DFT results

With r2SCAN+rVV10, we obtain for a C atom (bonded to H and 2 O) of intact adsorbed HCOOH on dried amorphous SiO2 substrate with exposed, strained silicon sites and 1.4 × 10¹⁴ free OH groups per cm² (at a coverage of 0.69/nm²) (remark: one small patch, and a learned potential made the glass; the surface is metastable, as it has a lower form; at best metastable, as a reacted form is lower) a d(C–H) of 1.09 Å, a minimum C–O bond length of 1.24 Å, a maximum bond distance r_max(C–O) of 1.30 Å and a vertical offset Δz from the highest non-H atom of the pre-adsorption surface of 0.7 Å.

With r2SCAN+rVV10, we obtain for a C atom (in C5H7O2; bonded to H and 2 C) of reacted acetylacetone (enol) (split into C5H7O2 (on Hf) and H (on O)) on hydroxylated monoclinic HfO2(-111), with 2.3 terminal OH and 2.3 bridging OH per nm² (coverage 0.76 per nm²) (remark: other products may be lower) a d(C–H) of 1.08 Å, a min. C-C bond distance of 1.40 Å, an upper end of the C–C bond-length range of 1.41 Å and a vertical offset Δz from the highest non-H atom of the pre-adsorption surface of 2.0 Å.